Simulation summary

* orthorhombic NiCoAl (space group Cmcm): DFT-PBEsol total magnetic moment per atom 0.5 Bohr magnetons per atom
* MnCoPtNi (space group Pmmm), +1.5% biaxial strain in the (001) plane: DFT-PBEsol total magnetic moment per atom 1.1 Bohr magnetons per atom
* CoNi5Mg2C2 (space group I4/mmm): DFT-PBEsol total magnetic moment per atom 0.1 Bohr magnetons per atom
* monoclinic Sr₂MnHgO₂Se₂ (space group Cm): WC total magnetic moment per atom 0.0 Bohr magnetons per atom